With HSE06 on r2SCAN geometries, we obtain for an O atom (bonded to 1 In and 3 Zn; 3.17 Å from the defect) at an O vacancy holding one H (charge +1; as H on metal; the missing O was bonded to 2 In and 1 Ga; nearest metals Ga at 1.9 Å, In at 2.3 Å, In at 2.6 Å, Zn at 2.8 Å and In at 3.1 Å) in amorphous InGaZnO4 quenched at 270 K/ps (remark: such values missed their lab check; a learned potential made the glass; the sign means little, as η is near 1) a C_Q(¹⁷O) of -2.71 MHz.